Computed values

- Zn2MnN3 [Cmc21]: r2SCAN meta-GGA elastic stiffness constant C44 64.1 GPa, elastic stiffness constant C55 62.7 GPa, elastic stiffness constant C66 69.6 GPa
- ScPdZn [I4mm]: r2SCAN meta-GGA reflectance dip wavelength 400 nm, reflectance at the dip minimum 38 %
- Co(NO3)2·2H2O [P21/c]: r²SCAN+U+rVV10 shifted to the HSE06 gap direct absorption edge (α = 1 μm⁻¹) 4.52 eV, calculated absorption onset relative to the band gap 0.18 eV, direct absorption edge (α = 10 μm⁻¹) 5.02 eV, direct contribution to the absorption coefficient at 589 nm 0.00 per μm, ideal solar cell efficiency η (thickness L = 0.5 μm, direct absorption) 0.0 %
- CrNi6Pt2 [C2/m]: r2SCAN meta-GGA DOS at EF with SOC 0.96 per eV per atom, atomization energy per atom with SOC 4.65 eV atom⁻¹
- Rb2TlPuO6 [I4/mmm]: r2SCAN meta-GGA m*_DOS (electrons) 4.3 mₑ, conduction band effective density of states Nc at room temperature 2.3e+20 cm⁻³, energy distance to the next-lowest conduction band with the same spin orientation 0.23 eV, effective mass (holes) 2.9 mₑ, density of states effective mass of holes 6.1 mₑ, effective valence band density of states (300 K) 3.7e+20 cm⁻³
- La2Ni3ZnAs4 [P-4m2]: r2SCAN meta-GGA unscreened plasma energy of the conduction electrons 2.99 eV, smallest eigenvalue of the unscreened plasma frequency tensor 2.33 eV, lowest plasmon energy 15.99 eV, solar absorptance of an opaque sample 48 %, VLT (10 nm film) 26 %, spectral extent of optical hyperbolicity 0.00 eV
- Y5Si3 [I4/mcm]: r2SCAN meta-GGA number of electrons in occupied 4d states per Y atom 2.1, mean energy of the filled yttrium 4d states measured from the Fermi level -1.96 eV, number of electrons in occupied 3p states per Si atom 3.2, mean energy of the filled silicon 3p states measured from the Fermi level -2.28 eV
- SrSb3Se6 [P2_1/m]: HSE06 hybrid DFT calculated band-gap energy (incl. SOC) 0.00 eV
- ZrCoGe2 [P4/nmm]: r2SCAN meta-GGA Fermi-level density of states 0.43 per eV per atom
- Y2RuGa8 [P4/mmm]: r2SCAN meta-GGA spectral extent of optical hyperbolicity 0.00 eV, mean ε2 over 800–2500 nm (interband only, no Drude term) 42
- CrMnNi2 [I4/mmm]: r2SCAN meta-GGA unscreened plasma energy of the conduction electrons 2.81 eV, smallest eigenvalue of the unscreened plasma frequency tensor 1.66 eV, lowest plasmon energy 12.49 eV, solar absorptance of an opaque sample 38 %, VLT (10 nm film) 9 %, spectral extent of optical hyperbolicity 0.00 eV
- SmNiZn [P-62m]: r2SCAN meta-GGA reflectance (λ = 450 nm) 58 %, reflectance (λ = 550 nm) 56 %, reflectance (λ = 633 nm) 56 %, reflectance (λ = 650 nm) 56 %
- TlBr5 [Cm]: r²SCAN+rVV10 number of electrons in occupied 6s states per Tl atom 2.0, VBM-referenced center of mass of the occupied Tl 6s partial DOS -3.79 eV, number of electrons in occupied 6p states per Tl atom 0.8, number of electrons in occupied 4p states per Br atom 5.1, VBM-referenced center of mass of the occupied Br 4p partial DOS -2.29 eV
- SrPd2ZnGa [I-4m2]: r2SCAN meta-GGA enthalpy of formation -0.6 eV atom⁻¹
- V2MnPd9 [P4/mmm]: r2SCAN meta-GGA unscreened plasma frequency 3.42 eV, rms band velocity at the Fermi level 2.92 ×10⁵ m/s, bulk resistivity × electron mean free path 13.6 ×10⁻¹⁶ Ω m², minimum plasma frequency 1.93 eV, plasma frequency along the direction where it is highest 3.97 eV, product of resistivity and electron mean free path along the most favourable axis 10.5 ×10⁻¹⁶ Ω m²
- YBiO2F2 [P-4m2]: r2SCAN meta-GGA bulk/shear modulus ratio 3.04, longitudinal speed of sound 5.11 km/s, transverse speed of sound 2.45 km/s, mean sound speed 2.75 km/s, T_Debye 339 K, minimum phonon thermal conductivity 0.96 W/(m K)